Computed values

## cleavage of SiH3CH3* into SiH2CH3* + H* on a CoSi2(111) slab terminated by Si and pre-covered by 6.3 CH2CHCH2 per nm², periodic surface cell of 1.12 square nanometres
r2SCAN+rVV10//rev-vdW-DF2 results
remark: the same calculation in rev-vdW-DF2 missed its lab check on clean surfaces' barriers; the surface itself rearranges; the layer rearranges into a higher form than its reference, and a lower one may exist; the search may have missed a lower arrangement of the layer; no saddle was found on the path
peak energy of the proposed pathway relative to the adsorbed products at infinite separation: 1.81 eV

## elementary step O3* → O2* + O* on O-covered Rh(211) with 7.5 preadsorbed O atoms per nm², periodic surface cell of 1.07 square nanometres
r2SCAN+rVV10//rev-vdW-DF2 results
remark: the same calculation in rev-vdW-DF2 missed its lab check on clean surfaces' barriers; an adsorbed state may be short-lived; the layer rearranges into a higher form than its reference, and a lower one may exist; no saddle, as the path falls straight to the products; the slab's lower magnetic state isn't used; the top lies below the separated reactants or products
peak energy of the proposed pathway relative to the adsorbed products at infinite separation: 1.85 eV